DFT results

## yttrium monoaluminate [No. 167]
DFT (PBEsol) results
static εr: 56
expt.: YAlO3 (orthorhombic, Pnma): static permittivity = 16 (at 1 MHz)

## indium monobromide [No. 221]
optB88-vdW results
remark: without LO-TO splitting
ω_max(Γ): 31 1/cm